Computed values

## beryllium arsenide (BeAs₂) [C2/c], electrons
HSE06 + SOC results
thermopower S with 1e+18 carriers/cm³ at 600 K: -612 uV/K
thermopower S with 1e+19 carriers/cm³ at 600 K: -414 uV/K
thermopower S with 1e+20 carriers/cm³ at 600 K: -224 uV/K
thermopower S with 1e+21 carriers/cm³ at 600 K: -81 uV/K